Calculated properties

compound  theory  remark  Ead at the lower side of the step edge (isolated-atom reference, negative = stable) [eV]
a single Ir adatom at a close-packed step of Ir(100)  PBEsol  the same calculation in r2SCAN+rVV10 missed its lab check on metal adatoms  -7.922